Experiment gives ZrCl (R-3m) a formation enthalpy of -63 kcal/mol (single crystal, 298.15 K). zirconium monochloride (R-3m) was studied in optB88-vdW//rev-vdW-DF2 (remark: not checked against measurements), where its ΔHf equals -1.49 eV/atom. Within PBEsol on HSE06 geometries, an As-for-O substitution in baddeleyite (zirconia) (charge +2, spin 1/2, on the O site with 3 Zr at a mean 2.09 Å, about C1 symmetry, nucleus: Zr with 6 O at 2.05 to 2.21 Å and 1 As at 2.58 Å, 2.58 Å from the atom with the most spin) (remark: this charge is never the stable one) is found to have a local spin population from Voronoi analysis of 0.061 electrons. a 6-atom Sb cluster on bare GaN(10-10) (unreacted with the surface) was studied in r2SCAN+rVV10 (remark: this method missed its lab check; a larger cell may hold a lower, longer shape; the flat form isn't level), where its energy of the heaped or upright form less the flat-lying form equals -0.56 eV. Within DD-r2SCAN, Zr on Hf's site next to interstitial H in monoclinic HfO2 (P21/c) (net spin 0 μB at charge +1 and 1 μB at charge 0) (remark: one charge is never the lowest (negative U); from an extrapolated curve; such values missed their lab check) is found to have an energy released on relaxing charge state 0 from the equilibrium geometry of charge state +1 to its own of 0.85 eV and a Huang–Rhys factor in charge state 0, starting from the geometry of charge state +1 of 18. Within DFT-r2SCAN, an O atom (neighbours Zn at 1.90 Å (which has 4 O), In at 2.15 Å (5 O), In at 2.16 Å (6 O); 5.32 Å from the defect) at an O vacancy holding one H (charge 0; as H on metal; the missing O was bonded to 1 In and 2 Ga; nearest metals Ga at 1.9 Å, Ga at 1.9 Å, Zn at 3.0 Å, Ga at 3.1 Å and Ga at 3.2 Å) in amorphous phase of In-Ga-Zn-O with 1:2:1 cation stoichiometry (remark: a learned potential made the glass; this form is never the stable one in HSE06) is found to have a spin-up minus spin-down s-electron count in the atomic PAW sphere of 0.008 electrons and a p-orbital spin population in the atom's PAW sphere of 0.048 electrons. Within r2SCAN-D4//ωB97X-D3(BJ), the gas-phase dissociative ionization e⁻ + BH3(NMe3) → BH2(NMe3)⁺ + H + 2 e⁻ (remark: not checked against measurements) is found to have a thermochemical threshold Eth(0 K) of 9.47 eV. Within r2SCAN on r2SCAN+rVV10 geometries, one Ne atom in amorphous SiO2 (OH/Si = 1/6, modeled as Si36O75H6) (diffusion bottleneck of a single cell, in an Si12O12 ring, centered 2.45 Å from the closest atom of the guest-free glass, closest contact d(Ne–O) = 2.58 Å) (remark: not checked against measurements; the glass is a bond-switching model) is found to have a permeation activation energy EP (maximum along the most favorable pathway through the glass, measured from the free gas) of 0.12 eV and a migration barrier from the lowest-energy site to the highest saddle point on the most favorable path through the glass of 0.19 eV. a Ga2Se3 monolayer (α-In2Se3 prototype) (in a form that is polar, but stacked as AbBaC, on the polar form's lattice) was studied in r2SCAN+rVV10 (remark: not checked against measurements), where its ΔE relative to the polar phase equals 8.36 meV per 5-atom cell. An In atom (bonded to 5 O and 1 H; to 6 O without the defect; 1.98 Å from the defect) at an O vacancy holding one H (charge +1; as H on metal; the missing O was bonded to 2 In, 1 Ga and 1 Zn; nearest metals In at 2.0 Å, In at 2.2 Å, Zn at 2.5 Å, Ga at 2.8 Å and Zn at 3.6 Å) in amorphous phase of In-Ga-Zn-O with 5:1:3 cation stoichiometry was studied in DFT-r2SCAN (remark: such values missed their lab check, which had only other elements; a learned potential made the glass; the structure isn't a minimum in HSE06), where its ¹¹⁵In NMR quadrupolar coupling parameter C_Q equals -147 MHz and its EFG tensor asymmetry equals 0.72. the gas-phase dissociative electron attachment e⁻ + Ti(NEtMe)4 → Ti(NEtMe)3 + NEtMe⁻ was studied in B2GP-PLYP-D3(BJ)//ωB97X-D3(BJ) (remark: not checked against measurements), where its thermochemical threshold Eth(0 K) equals 3.07 eV. a short-circuited Ir(110)/wurtzite AlN(0001)/Ir(110) capacitor (8 cation planes in the film, lattice mismatch taken up by straining the fcc iridium, sharp-interface monodomain model) was studied in RPBE on r2SCAN+rVV10 geometries (remark: the same calculation in HSE06 missed its lab check), where its electron injection barrier at the electrode from which the polarization points away equals 2.89 eV, its φBn at the interface where P points from the film into the electrode equals 2.41 eV, its depth of the valence-band maximum below the electrode Fermi level (P away from the interface) equals 1.43 eV and its Schottky barrier for holes ΦBp (P toward the contact) equals 1.91 eV. Within PBEsol ΔSCF on r2SCAN+rVV10 geometries, a surface Al atom (bonded to 3 O, and to Cl of the adsorbate; 0.2 Å below the adsorbate-free surface's top heavy atom) beside intact adsorbed HfCl4 on bare amorphous Al2O3 substrate (θ = 0.90 nm⁻²) (remark: its lab check passed, but had no case like this; one small patch, and a learned potential made the glass; its calibration, in a metal, may not carry over; at best metastable, as a reacted form is lower) is found to have an Al 2p3/2 binding energy (referenced to the vacuum level of the adsorbate-free surface, calibrated to one measured line) of 79.84 eV. gaseous [InCl2I]2 was studied in PBE0-D3(BJ), where its shortest In-Cl distance, centre to ligand equals 2.304 angstrom, its max. In-Cl bond length (central atom to ligand) equals 2.513 angstrom, its In-I bond distance, center to ligand equals 2.620 angstrom, its intrinsic atomic orbital charge on the central In equals 0.78 e, its Q_Bader of the central In equals 1.49 e and its d(M···M), M = central atom equals 3.621 angstrom. Zn-site Mg with added H close to the a-HfO2/a-InGaZn4O7 interface (at a depth of 2.3 Å in amorphous InGaZn4O7 from interface 1) was studied in DFT-HSE06 (remark: one site in one model; not checked against measurements), where its reaction energy for defect passivation using H2 molecules as source or sink of atoms, Fermi level at the middle of the amorphous InGaZn4O7 band gap (exothermic negative) equals -2.05 eV. Cl-atom loss on electron ionization of gaseous TiCl3I (products: TiCl2I⁺ + Cl + 2 e⁻) was studied in B2GP-PLYP-D3(BJ)//ωB97X-D3(BJ) (remark: not checked against measurements), where its thermochemical threshold Eth(0 K) equals 12.45 eV. A Zn atom (bonded to 4 O at 1.90 to 2.07 Å) in low-density a-InGaZnO4 (ρ = 5.53 g/cm³) (no defects, quench #6) was studied in r2SCAN with semicore states (remark: such values missed their lab check; a learned potential made the glass), where its zinc-67 quadrupolar coupling C_Q equals -27.3 MHz. the reaction Al(C2H5)(dmap)* → Al(dmap)* + C2H5* on Al/Ni-terminated NiAl(110) (dmap: 1-dimethylamino-2-propoxide) was studied in rev-vdW-DF2 (remark: this method missed its lab check), where its activation barrier relative to the adsorbed reactant equals 1.02 eV. Within r2SCAN+rVV10//rev-vdW-DF2, the decomposition of surface-bound RuH2(PF3)2 to surface-bound RuH2(PF3) and PF3 on aluminum-terminated RuAl(100) (remark: the same calculation in rev-vdW-DF2 missed its lab check) is found to have an activation barrier relative to the adsorbed reactant of 2.10 eV. Within r2SCAN+rVV10, the etch step (*O)2HfF2 + HCl(g) → (*O)HfClF2···*OH (HCl adding across the Hf-O back bond; once the site has reacted with 1 HF; Hf in place of the reacting Si atom; the site also has a dative bond to *OH) on (101)-oriented α-cristobalite SiO2 with 4.9 single surface silanol groups per square nanometer (1.63 nm² surface cell) (remark: this method missed its lab check on barriers) is found to have an energy barrier from the adsorbed reactants to the transition state of 0.18 eV, a TS energy relative to isolated reactants of -0.27 eV, a back-reaction barrier of 0.33 eV and an overall energy barrier (largest rise from any state to a later one) of 0.18 eV. Within HSE06-D3(BJ)//r2SCAN+rVV10, the etch step (*N)2SiF2 + HF(g) → (*N)SiF3 + *NH (HF breaking the Si-N back bond; once the site has reacted with 1 HF) on non-crystalline Si3N4 with areal densities of 4.3 fluorine atoms/nm² and 4.3 NH groups/nm² (reacting Si: initial d(Si-F) = 1.58, 1.58 Å, d(Si-N) = 1.72, 1.74 Å, 1.72 Å bond broken, 1.16 nm² supercell) (remark: one patch of a glass that a learned potential made; one site of one small amorphous model; the surface is metastable, as it has a lower form) is found to have a calculated pre-reaction bandgap of the thin slab with surface states of 5.05 eV, an energy of the highest occupied state of the initial slab, referenced to vacuum of -6.97 eV, an E_LUMO (slab, before reaction, vs. vacuum) of -1.92 eV and a calculated thin-slab band gap including surface states at the transition state of 5.08 eV. Within harmonic transition-state theory on rev-vdW-DF2, the reaction SiCl2I2* → SiClI2* + Cl* on Si-terminated hexagonal MoSi2(10-11) (remark: this method missed its lab check on barriers; the surface itself rearranges; an earlier saddle may be higher) is found to have a log₁₀(k_−1/s⁻¹), reverse step, per site with θ = 1 for each reacting adsorbate, T = 300 °C of 0.2. Within r2SCAN+rVV10, the ligand transfer F* + Si(CH3)4 → CH3* + SiF(CH3)3, which hands CH3 to a top Ga atom (originally bonded to 5 F) on 5-coordinated surface site of GaF3 (01-12) (2.01 nm² surface cell) is found to have a C-Ga distance of the newly formed bond in the product of 1.94 angstrom. AsH3 on the fully Si–OH terminated 4H-SiC(0001) surface (molecularly adsorbed at 1.02 per nm²) was studied in rev-vdW-DF2//r2SCAN+rVV10 (remark: not checked against measurements; an idealized termination), where its adsorption energy E_ads (negative = exothermic) equals -0.18 eV. Within ωB97M-V/SMD//B3LYP-D4, the aqueous cleavage of the Si-O bond of Si(OSi(OH)3)F2-OSi(OH)3 (a cluster model of SiO2) by H3PO4 (associative pathway, 3 additional explicit waters, etchant concentration 1 mol/L) (remark: this method missed its lab check) is found to have a Gibbs energy of activation at 25 °C taken as the largest increase from the reactants or any preceding minimum of 51.4 kJ mol⁻¹, a log10(k_Eyring/s⁻¹) per bond at 25 °C with 1 mol/L etchant of 3.8 and a log10 of the dilute-limit bimolecular TST rate constant per bond in M⁻¹ s⁻¹ at 25 °C of 3.8.